Relaxed structures from a DFT study of an O vacancy near the interface of HfO2 on GaN(0001)

They can include metastable forms and reference structures, such as a clean host or a free molecule. Learned potentials proposed many of the starting structures, and made any amorphous part.

A periodic cell (Ga75H4Hf36N75O72, charge +1, net moment 1 μB), relaxed in r2SCAN:
262
Lattice="11.4785 0 0 -0.4415 11.47 0 0.3635 -0.1144 23.3649" pbc="T T T"
N 6.738 0.448 0.066
N 0.641 1.699 0.12
N 8.958 2.654 0.096
N 5.778 3.43 0.102
N 4.906 6.422 0.138
N 10.277 7.915 0.075
N 1.008 10.3 0.076
N 2.616 4.024 0.216
N 11.037 4.781 0.156
N 8.046 5.656 0.239
N 1.885 7.088 0.211
N 7.031 8.659 0.19
N 4.19 9.38 0.187
N 3.679 1.022 0.302
N 9.361 10.985 0.282
Ga 0.571 8.482 0.709
Ga 8.848 9.126 0.704
Ga 2.821 10.632 0.732
Ga 8.5 0.891 0.778
Ga 10.748 2.978 0.811
Ga 7.544 3.822 0.801
Ga 4.405 4.617 0.778
Ga 9.869 6.149 0.817
Ga 5.861 10.106 0.829
Ga 0.14 0.002 0.931
Ga 5.41 1.666 0.852
Ga 1.296 5.312 0.858
Ga 3.609 7.67 0.936
Ga 2.296 2.24 0.951
Ga 6.668 6.884 0.952
N 8.489 0.795 2.737
N 0.531 8.432 2.704
N 8.906 9.173 2.701
N 2.752 10.702 2.729
N 0.09 -0.005 2.833
N 5.396 1.567 2.785
N 10.701 3.038 2.781
N 7.593 3.847 2.762
N 4.47 4.612 2.758
N 1.379 5.358 2.802
N 9.796 6.135 2.77
N 6.691 6.886 2.848
N 3.607 7.659 2.847
N 5.848 10.004 2.782
N 2.296 2.283 2.86
Ga 6.733 0.3 3.418
Ga 3.637 0.999 3.419
Ga 8.925 2.565 3.407
Ga 5.817 3.358 3.407
Ga 2.72 4.094 3.429
Ga 11.1 4.836 3.423
Ga 8.044 5.618 3.437
Ga 1.818 7.149 3.416
Ga 10.242 7.929 3.379
Ga 7.157 8.7 3.406
Ga 4.08 9.46 3.411
Ga 0.999 10.184 3.407
Ga 9.337 10.948 3.392
Ga 0.52 1.782 3.469
Ga 4.917 6.37 3.454
N 10.231 7.906 5.348
N 9.347 10.946 5.348
N 6.722 0.257 5.36
N 3.622 1.005 5.362
N 0.513 1.78 5.403
N 8.919 2.546 5.369
N 5.823 3.325 5.356
N 2.723 4.084 5.379
N 11.105 4.838 5.382
N 8.03 5.613 5.383
N 4.931 6.376 5.391
N 1.83 7.136 5.373
N 7.151 8.669 5.361
N 4.065 9.429 5.364
N 0.969 10.184 5.364
Ga 11.551 -0.015 5.996
Ga 8.483 0.754 6.005
Ga 5.393 1.525 5.974
Ga 2.293 2.284 5.988
Ga 10.675 3.061 6.038
Ga 7.593 3.821 5.997
Ga 4.495 4.59 6
Ga 1.391 5.353 6.015
Ga 9.796 6.127 6.016
Ga 6.699 6.893 6.016
Ga 3.599 7.65 6.007
Ga 0.508 8.405 6.015
Ga 8.909 9.171 6.018
Ga 5.828 9.939 6
Ga 2.736 10.691 5.999
N 11.547 -0.011 7.949
N 5.398 1.498 7.91
N 2.291 2.273 7.932
N 7.598 3.804 7.947
N 4.501 4.579 7.94
N 5.817 9.915 7.949
N 2.727 10.679 7.944
N 8.481 0.729 7.959
N 10.683 3.053 8.011
N 1.391 5.34 7.982
N 9.787 6.111 7.978
N 6.688 6.883 7.974
N 3.59 7.632 7.967
N 0.494 8.388 7.974
N 8.902 9.163 7.978
Ga 3.632 1.002 8.533
Ga 5.817 3.28 8.53
Ga 2.74 4.053 8.548
Ga 6.706 0.218 8.581
Ga 0.543 1.754 8.597
Ga 8.902 2.507 8.581
Ga 11.104 4.854 8.64
Ga 8.012 5.6 8.584
Ga 4.917 6.361 8.602
Ga 1.829 7.127 8.609
Ga 10.203 7.89 8.647
Ga 7.138 8.667 8.642
Ga 4.057 9.412 8.595
Ga 0.949 10.185 8.561
Ga 9.363 10.932 8.638
N 6.711 0.191 10.526
N 3.654 0.996 10.457
N 5.817 3.25 10.455
N 2.771 4.028 10.487
N 7.981 5.58 10.531
N 0.938 10.184 10.496
N 0.57 1.755 10.579
N 8.898 2.475 10.555
N 4.883 6.35 10.571
N 1.803 7.11 10.595
N 10.187 7.876 10.609
N 7.122 8.669 10.599
N 4.038 9.407 10.553
N 9.382 10.926 10.605
N 11.109 4.854 10.656
Ga 7.551 3.778 11.042
Ga 5.409 1.485 11.141
Ga 2.381 2.255 11.117
Ga 10.677 3.026 11.066
Ga 4.533 4.521 11.127
Ga 1.476 5.27 11.136
Ga 0.47 8.437 11.121
Ga 2.71 10.705 11.065
Ga 11.582 -0.038 11.247
Ga 8.448 0.661 11.166
Ga 6.673 6.883 11.154
Ga 3.568 7.649 11.197
Ga 9.701 6.114 11.293
Ga 5.776 9.933 11.271
Ga 8.882 9.153 11.354
O 5.401 1.244 12.944
O 10.589 2.793 12.925
O 7.494 3.642 12.907
H 8.855 9.25 12.907
O 2.488 10.99 12.852
O 2.522 2.328 13.012
O 4.807 4.195 12.953
O 2.078 5.243 12.95
O 6.398 6.853 12.999
O 0.618 8.597 13.001
O 0.327 0.038 13.128
O 8.31 0.59 13.1
O 9.217 6.221 13.06
O 3.379 7.845 13.089
O 5.638 9.908 13.134
Hf 0.691 1.896 13.938
Hf 8.81 2.456 13.884
Hf 1.513 7.005 13.894
Hf 3.949 0.766 14.111
Hf 6.449 5.059 14.104
Hf 5.124 7.99 14.185
Hf 3.354 4.321 14.346
Hf 1.221 10.154 14.332
O 4.692 5.999 14.626
Hf 6.89 11.035 14.61
O 11.406 5.944 14.664
O 8.865 4.089 15.036
Hf 9.388 6.182 14.997
O 6.814 8.973 14.968
O 1.459 3.383 15.123
O 3.085 10.402 15.144
O 1.871 0.794 15.177
O 10.459 1.829 15.358
O 4.028 2.46 15.405
O 2.386 5.875 15.437
O 5.583 0.326 15.524
O 7.739 1.702 15.54
O 1.423 8.247 15.485
O 7.389 6.303 15.602
O 5.973 4.064 15.799
O -0.139 10.166 15.812
O 8.56 10.707 15.887
O 4.27 8.313 16.125
O 9.683 7.93 16.201
Hf 0.655 4.882 16.295
Hf 10.705 0.189 16.678
Hf 6.016 2.169 16.671
Hf 7.82 8.794 16.651
O 9.899 5.253 16.81
Hf 4.2 10.317 16.829
Hf 2.544 2.082 16.883
Hf 9.291 3.105 16.897
Hf 2.953 7.06 17.016
O 6.243 10.127 17.128
Hf -0.017 8.561 17.163
O 2.396 4.153 17.259
O 4.542 5.773 17.334
Hf 6.565 5.431 17.45
O 0.685 6.523 17.491
O 7.47 3.418 17.605
O 11.259 3.632 17.625
O 3.527 0.376 17.681
O 0.888 1.297 17.679
O 6.856 7.483 17.924
O 2.014 8.826 17.904
O 9.784 1.424 18.027
O 4.215 2.668 18.215
O 10.667 10.213 18.183
O 6.109 0.882 18.33
O 8.227 9.543 18.648
Hf 10.302 5.59 18.785
O 8.338 5.757 18.822
O 4.423 9.746 18.839
Hf 3.633 4.602 18.864
O 2.966 6.603 19.104
O 10.364 7.622 19.071
Hf 6.407 10.513 19.142
Hf 11.514 2.39 19.261
O 5.729 4.747 19.258
Hf 4.348 0.989 19.598
O 1.797 3.547 19.625
O 9.956 3.72 19.642
Hf 7.933 7.577 19.702
Hf 2.859 8.829 19.719
Hf 9.682 10.488 19.918
O 8.372 0.144 20.388
O 11.391 0.629 20.354
O 6.464 8.889 20.43
O 2.47 10.652 20.416
O 5.749 -0.032 20.729
O 5.489 2.414 20.752
O 1.362 7.68 20.89
O 2.796 1.567 21.035
O 3.816 4.684 21.042
O 10.124 5.896 21.032
O 9.07 8.773 20.997
O 4.035 7.852 21.127
O 11.295 9.82 21.071
Hf 6.067 4.344 21.157
O 6.895 6.422 21.173
O 7.861 3.364 21.255
Hf 10.845 7.815 21.288
O 11.526 2.964 21.357
Hf 1.475 -0.083 21.546
Hf 7.099 1.289 21.464
Hf 2.738 6.416 21.61
Hf 1.995 3.339 21.671
Hf 9.849 3.956 21.683
Hf 5.835 8.012 22.072
H 8.236 5.8 22.625
H 9.777 10.898 22.631
H 4.02 1.025 22.653

A periodic cell (Ga75H4Hf36N75O72, charge +2), relaxed in r2SCAN:
262
Lattice="11.4785 0 0 -0.4415 11.47 0 0.3635 -0.1144 23.3649" pbc="T T T"
N 6.754 0.441 0.064
N 0.661 1.711 0.11
N 9.032 2.648 0.081
N 5.854 3.413 0.06
N 2.66 3.978 0.142
N 11.066 4.772 0.133
N 4.907 6.404 0.116
N 10.259 7.902 0.091
N 1.014 10.27 0.094
N 1.863 7.067 0.23
N 7.021 8.661 0.203
N 4.191 9.367 0.204
N 8.06 5.658 0.266
N 9.378 10.975 0.284
N 3.731 0.993 0.406
Ga 4.452 4.591 0.748
Ga 0.546 8.464 0.742
Ga 8.84 9.124 0.726
Ga 8.525 0.887 0.765
Ga 7.612 3.813 0.802
Ga 9.885 6.13 0.833
Ga 2.831 10.614 0.782
Ga 0.148 0.009 0.937
Ga 5.453 1.658 0.888
Ga 10.796 2.976 0.85
Ga 1.329 5.258 0.855
Ga 6.675 6.876 0.949
Ga 3.611 7.646 0.94
Ga 5.863 10.104 0.854
Ga 2.324 2.209 0.978
N 8.503 0.793 2.728
N 4.49 4.596 2.731
N 0.534 8.423 2.718
N 8.911 9.169 2.711
N 0.103 -0.006 2.834
N 5.422 1.569 2.809
N 10.721 3.036 2.796
N 7.617 3.839 2.756
N 1.402 5.336 2.789
N 9.817 6.124 2.778
N 6.7 6.879 2.845
N 3.615 7.646 2.845
N 5.852 10.003 2.796
N 2.755 10.685 2.761
N 2.309 2.278 2.874
Ga 6.754 0.297 3.434
Ga 3.656 0.99 3.429
Ga 8.94 2.557 3.418
Ga 5.84 3.358 3.417
Ga 2.745 4.085 3.438
Ga 11.12 4.832 3.44
Ga 8.057 5.614 3.438
Ga 1.825 7.136 3.418
Ga 10.244 7.922 3.393
Ga 7.16 8.693 3.416
Ga 4.087 9.447 3.429
Ga 1.001 10.176 3.427
Ga 9.346 10.947 3.397
Ga 0.535 1.775 3.488
Ga 4.928 6.356 3.45
N 6.732 0.258 5.37
N 3.632 1.005 5.368
N 0.522 1.78 5.413
N 8.928 2.546 5.373
N 5.834 3.329 5.36
N 2.735 4.084 5.381
N 11.115 4.837 5.389
N 8.037 5.613 5.382
N 4.937 6.373 5.385
N 1.834 7.133 5.37
N 10.235 7.906 5.354
N 7.155 8.668 5.365
N 4.07 9.426 5.373
N 0.972 10.183 5.375
N 9.353 10.948 5.35
Ga 11.556 -0.015 6.008
Ga 8.491 0.756 6.018
Ga 5.402 1.528 5.98
Ga 2.303 2.284 5.994
Ga 10.682 3.06 6.048
Ga 7.604 3.823 6.005
Ga 4.505 4.591 6.008
Ga 1.4 5.352 6.022
Ga 9.801 6.127 6.021
Ga 6.705 6.892 6.017
Ga 3.604 7.647 6.008
Ga 0.511 8.404 6.021
Ga 8.913 9.174 6.022
Ga 5.834 9.94 6.008
Ga 2.741 10.692 6.008
N 5.399 1.507 7.915
N 2.293 2.28 7.934
N 4.503 4.585 7.945
N 11.548 -0.004 7.956
N 8.483 0.736 7.969
N 10.683 3.058 8.015
N 7.602 3.812 7.952
N 1.391 5.345 7.983
N 9.786 6.118 7.979
N 6.689 6.889 7.973
N 3.589 7.638 7.964
N 0.495 8.396 7.976
N 8.904 9.172 7.978
N 5.817 9.924 7.953
N 2.728 10.689 7.951
Ga 3.633 1.014 8.54
Ga 5.823 3.287 8.535
Ga 2.739 4.059 8.547
Ga 6.705 0.228 8.584
Ga 0.546 1.761 8.602
Ga 8.903 2.516 8.591
Ga 11.1 4.86 8.64
Ga 8.012 5.608 8.588
Ga 4.917 6.371 8.598
Ga 1.827 7.135 8.606
Ga 10.203 7.897 8.649
Ga 7.14 8.676 8.638
Ga 4.057 9.42 8.593
Ga 0.95 10.192 8.567
Ga 9.365 10.939 8.644
N 6.702 0.209 10.529
N 3.648 1.019 10.466
N 5.819 3.265 10.46
N 2.761 4.043 10.484
N 7.976 5.596 10.538
N 4.032 9.419 10.55
N 0.937 10.197 10.502
N 0.569 1.767 10.58
N 8.893 2.49 10.568
N 4.877 6.366 10.565
N 1.792 7.121 10.59
N 10.181 7.888 10.61
N 7.12 8.686 10.593
N 9.381 10.938 10.609
N 11.095 4.863 10.651
Ga 2.372 2.275 11.13
Ga 10.677 3.034 11.072
Ga 7.549 3.795 11.056
Ga 4.524 4.536 11.101
Ga 1.456 5.282 11.113
Ga 6.667 6.903 11.139
Ga 0.463 8.45 11.118
Ga 2.71 10.723 11.063
Ga 8.444 0.67 11.161
Ga 5.403 1.503 11.152
Ga 3.555 7.662 11.187
Ga 11.582 -0.022 11.25
Ga 9.696 6.128 11.297
Ga 5.772 9.947 11.254
Ga 8.879 9.167 11.357
O 2.491 11.032 12.847
O 10.594 2.792 12.927
O 7.491 3.684 12.932
O 4.769 4.209 12.932
O 2.002 5.241 12.944
H 8.843 9.261 12.908
O 5.38 1.288 12.958
O 2.499 2.399 13.037
O 6.386 6.898 12.987
O 0.602 8.605 13.004
O 0.334 0.056 13.131
O 8.295 0.594 13.092
O 9.234 6.234 13.073
O 3.343 7.867 13.077
O 5.623 9.931 13.121
Hf 8.804 2.465 13.869
Hf 1.48 7.006 13.883
Hf 0.67 1.903 13.986
Hf 3.921 0.818 14.131
Hf 6.367 5.096 14.067
Hf 5.11 8.038 14.142
Hf 3.28 4.302 14.294
Hf 1.234 10.179 14.306
O 4.628 6.031 14.595
Hf 6.868 11.057 14.591
O 11.388 5.976 14.731
O 9.017 4.057 15.046
Hf 9.368 6.153 15.004
O 6.797 8.99 14.961
O 3.098 10.417 15.129
O 1.887 0.789 15.158
O 1.446 3.374 15.229
O 10.456 1.765 15.347
O 3.968 2.524 15.428
O 5.572 0.388 15.515
O 7.779 1.727 15.55
O 2.349 5.831 15.454
O 1.47 8.226 15.478
O 7.375 6.272 15.579
O 6.026 4.073 15.757
O 11.329 10.124 15.775
O 8.534 10.701 15.849
O 4.32 8.373 16.098
O 9.653 7.922 16.212
Hf 0.614 4.917 16.363
Hf 10.688 0.134 16.643
Hf 5.983 2.223 16.645
Hf 7.815 8.845 16.634
Hf 4.194 10.389 16.814
Hf 9.278 3.05 16.89
O 9.807 5.225 16.902
Hf 3 7.131 16.895
Hf 2.495 2.162 16.97
Hf -0.034 8.558 17.13
O 6.226 10.186 17.12
O 4.613 5.789 17.257
Hf 6.623 5.432 17.431
O 0.83 1.164 17.54
O 2.285 4.259 17.459
O 7.472 3.435 17.625
O 11.269 3.537 17.583
O 0.549 6.547 17.579
O 3.555 0.496 17.656
O 2.003 8.863 17.811
O 6.9 7.482 17.883
O 4.437 2.866 18.037
O 9.794 1.343 18.06
O 10.627 10.148 18.192
O 6.076 0.936 18.347
O 8.159 9.599 18.662
Hf 3.742 4.725 18.77
Hf 10.201 5.562 18.844
O 4.408 9.749 18.796
O 8.243 5.697 18.962
O 3.055 6.736 18.953
Hf 6.336 10.574 19.146
Hf 11.552 2.207 19.162
O 10.121 7.576 19.177
O 2.265 2.457 19.353
O 5.713 4.925 19.371
Hf 4.291 1.266 19.513
O 10.038 3.637 19.65
Hf 2.875 8.809 19.601
Hf 7.885 7.62 19.683
Hf 9.61 10.495 19.926
O 2.243 10.512 20.296
O 8.291 0.157 20.427
O 6.37 8.913 20.422
O 11.316 0.639 20.459
O 5.632 0.099 20.701
O 5.415 2.625 20.755
O 3.128 4.721 20.809
O 1.231 7.563 20.803
O 8.964 8.82 21.047
O 0.396 3.185 21.126
O 10.163 5.809 21.107
O 11.205 9.771 21.075
O 7.984 3.328 21.215
Hf 6.366 4.398 21.174
O 6.954 6.487 21.243
O 3.954 7.857 21.184
Hf 10.719 7.812 21.303
O 3.012 1.243 21.373
Hf 7.011 1.289 21.482
Hf 2.273 3.034 21.605
Hf 2.642 6.524 21.611
Hf 1.012 11.248 21.572
Hf 10.046 3.88 21.68
Hf 5.828 8.043 22.095
H 8.328 5.797 22.643
H 9.787 10.872 22.633
H 4.032 0.936 22.751

A periodic cell (Ga75H4Hf36N75O72), relaxed in r2SCAN:
262
Lattice="11.4785 0 0 -0.4415 11.47 0 0.3635 -0.1144 23.3649" pbc="T T T"
N 6.719 0.412 0.077
N 8.958 2.595 0.075
N 5.784 3.36 0.088
N 2.583 3.967 0.135
N 4.902 6.372 0.119
N 10.251 7.871 0.09
N 0.992 10.245 0.114
N 0.573 1.598 0.164
N 10.979 4.728 0.153
N 1.845 7.024 0.163
N 7.005 8.63 0.209
N 4.165 9.336 0.195
N 8.015 5.629 0.268
N 9.332 10.924 0.316
N 3.669 0.965 0.363
Ga 4.392 4.559 0.729
Ga 0.551 8.426 0.708
Ga 8.82 9.076 0.719
Ga 8.483 0.841 0.778
Ga 10.735 2.912 0.816
Ga 7.551 3.778 0.778
Ga 1.259 5.25 0.802
Ga 9.836 6.109 0.829
Ga 5.84 10.074 0.837
Ga 2.799 10.583 0.763
Ga 5.395 1.614 0.874
Ga 2.247 2.184 0.904
Ga 6.638 6.854 0.946
Ga 3.575 7.603 0.897
Ga -0.337 11.393 0.975
N 8.469 0.758 2.747
N 4.449 4.569 2.727
N 0.512 8.388 2.709
N 8.884 9.133 2.721
N 5.38 1.533 2.806
N 2.27 2.249 2.835
N 10.68 2.999 2.787
N 7.579 3.81 2.753
N 1.359 5.311 2.764
N 9.778 6.1 2.783
N 3.582 7.616 2.821
N 5.825 9.97 2.793
N 2.73 10.659 2.756
N 6.668 6.851 2.85
N -0.374 11.414 2.875
Ga 6.714 0.266 3.428
Ga 3.611 0.969 3.41
Ga 8.904 2.53 3.409
Ga 5.8 3.327 3.397
Ga 2.699 4.053 3.404
Ga 11.084 4.798 3.414
Ga 8.022 5.582 3.431
Ga 4.892 6.328 3.434
Ga 1.798 7.1 3.399
Ga 10.223 7.892 3.386
Ga 7.132 8.662 3.41
Ga 4.058 9.414 3.409
Ga 0.98 10.136 3.424
Ga 9.31 10.909 3.409
Ga 0.503 1.744 3.466
N 6.703 0.233 5.371
N 3.601 0.983 5.361
N 0.496 1.756 5.405
N 8.899 2.521 5.374
N 5.805 3.304 5.352
N 2.704 4.059 5.365
N 11.09 4.813 5.378
N 8.011 5.588 5.383
N 4.91 6.349 5.379
N 1.811 7.107 5.364
N 10.214 7.882 5.358
N 7.131 8.644 5.369
N 4.046 9.4 5.366
N 0.951 10.154 5.38
N 9.324 10.921 5.365
Ga 8.462 0.733 6.016
Ga 5.372 1.505 5.972
Ga 2.275 2.263 5.985
Ga 10.658 3.037 6.036
Ga 7.574 3.799 5.998
Ga 4.474 4.567 5.993
Ga 1.375 5.327 6.011
Ga 9.778 6.101 6.014
Ga 6.678 6.867 6.011
Ga 3.579 7.623 6.002
Ga 0.492 8.377 6.02
Ga 8.89 9.146 6.026
Ga 5.808 9.915 6.004
Ga 2.72 10.669 6
Ga 11.092 11.431 6.001
N 5.38 1.489 7.912
N 2.275 2.264 7.93
N 4.484 4.567 7.936
N 2.712 10.671 7.947
N 11.53 -0.022 7.955
N 8.463 0.718 7.971
N 10.666 3.042 8.01
N 7.582 3.793 7.95
N 1.375 5.328 7.979
N 9.771 6.098 7.979
N 6.671 6.871 7.973
N 3.573 7.622 7.965
N 0.48 8.378 7.98
N 8.887 9.152 7.985
N 5.799 9.907 7.954
Ga 3.614 0.996 8.54
Ga 5.802 3.269 8.535
Ga 2.723 4.043 8.549
Ga 6.687 0.212 8.59
Ga 0.527 1.745 8.601
Ga 8.887 2.499 8.589
Ga 11.088 4.843 8.644
Ga 7.996 5.59 8.588
Ga 4.9 6.351 8.598
Ga 1.813 7.116 8.612
Ga 7.121 8.659 8.642
Ga 4.039 9.404 8.599
Ga 0.935 10.178 8.569
Ga 9.348 10.924 8.647
Ga 10.189 7.877 8.652
N 6.692 0.198 10.536
N 3.635 1.003 10.464
N 5.805 3.251 10.46
N 2.756 4.032 10.486
N 7.968 5.582 10.537
N 0.926 10.193 10.503
N 0.557 1.759 10.576
N 8.885 2.477 10.56
N 4.87 6.352 10.565
N 1.788 7.113 10.597
N 10.174 7.875 10.613
N 7.108 8.676 10.596
N 4.022 9.412 10.554
N 9.369 10.929 10.613
N 11.094 4.853 10.658
Ga 2.362 2.262 11.132
Ga 10.665 3.024 11.08
Ga 7.539 3.778 11.056
Ga 4.519 4.525 11.123
Ga 1.459 5.273 11.14
Ga 6.659 6.891 11.149
Ga 0.456 8.445 11.125
Ga 2.699 10.713 11.086
Ga 8.433 0.664 11.18
Ga 5.388 1.49 11.162
Ga 3.556 7.652 11.198
Ga 11.571 -0.027 11.263
Ga 9.688 6.114 11.307
Ga 5.761 9.938 11.278
Ga 8.869 9.155 11.358
O 10.588 2.8 12.932
O 7.5 3.666 12.922
O 4.802 4.224 12.946
O 2.058 5.262 12.947
H 8.847 9.243 12.908
O 2.491 11.022 12.868
O 5.361 1.282 12.964
O 2.498 2.382 13.023
O 6.396 6.901 12.989
O 0.608 8.63 12.998
O 0.321 0.077 13.135
O 8.295 0.608 13.104
O 9.215 6.227 13.077
O 3.374 7.869 13.082
O 5.619 9.929 13.136
Hf 8.807 2.471 13.908
Hf 1.515 7.042 13.885
Hf 0.689 1.929 13.988
Hf 6.445 5.104 14.088
Hf 3.914 0.82 14.163
Hf 5.126 8.041 14.185
Hf 3.348 4.347 14.341
Hf 1.221 10.193 14.343
O 4.694 6.033 14.614
Hf 6.875 11.085 14.641
O 11.416 5.983 14.674
Hf 9.406 6.192 15.017
O 6.815 9.009 14.971
O 8.93 4.104 15.058
O 1.872 0.811 15.165
O 1.471 3.413 15.194
O 3.075 10.445 15.173
O 10.458 1.844 15.374
O 3.976 2.533 15.44
O 2.397 5.911 15.418
O 5.559 0.389 15.542
O 7.754 1.708 15.531
O 1.439 8.28 15.472
O 7.411 6.329 15.581
O 6.02 4.098 15.768
O 11.326 10.17 15.813
O 8.548 10.732 15.879
O 4.289 8.373 16.112
O 9.685 7.947 16.228
Hf 0.674 4.948 16.32
Hf 10.71 0.191 16.685
Hf 5.999 2.23 16.686
Hf 7.826 8.848 16.655
O 9.95 5.262 16.85
Hf 9.339 3.132 16.919
Hf 4.184 10.382 16.863
Hf 2.531 2.212 17.023
Hf 2.981 7.11 16.99
O 6.23 10.175 17.125
Hf -0.006 8.593 17.181
O 2.404 4.333 17.345
O 4.611 5.838 17.309
Hf 6.626 5.464 17.431
O 0.7 6.595 17.5
O 0.85 1.228 17.57
O 7.512 3.459 17.596
O 11.355 3.628 17.632
O 3.556 0.518 17.707
O 6.887 7.513 17.907
O 2.049 8.89 17.864
O 9.806 1.437 18.055
O 4.448 2.851 18.074
O 10.651 10.217 18.211
O 6.126 0.928 18.333
O 8.203 9.595 18.663
Hf 3.735 4.719 18.845
Hf 10.357 5.607 18.841
O 8.385 5.791 18.837
O 4.429 9.794 18.844
O 3.038 6.699 19.058
O 10.383 7.64 19.117
Hf 11.563 2.296 19.208
Hf 6.372 10.579 19.16
O 2.214 2.738 19.323
O 5.815 4.892 19.265
Hf 4.346 1.228 19.59
O 10.033 3.697 19.641
Hf 7.928 7.611 19.698
Hf 2.871 8.853 19.704
Hf 9.649 10.506 19.954
O 8.355 0.184 20.433
O 11.385 0.627 20.378
O 6.448 8.939 20.447
O 2.332 10.603 20.405
O 5.703 0.086 20.722
O 5.557 2.541 20.676
O 1.345 7.758 20.864
O 3.944 4.701 21.039
O 9.041 8.772 21.005
O 10.086 5.882 21.076
O 4.038 7.823 21.093
O 0.277 3.025 21.248
Hf 6.161 4.453 21.151
O 6.929 6.48 21.186
O 11.199 9.848 21.189
O 2.979 1.445 21.294
O 7.928 3.423 21.282
Hf 10.834 7.825 21.292
Hf 7.084 1.352 21.492
Hf 2.224 3.331 21.485
Hf 2.67 6.405 21.517
Hf 1.461 -0.091 21.611
Hf 9.973 3.928 21.67
Hf 5.804 8.025 22.057
H 8.271 5.759 22.643
H 3.992 0.944 22.708
H 9.788 10.819 22.668
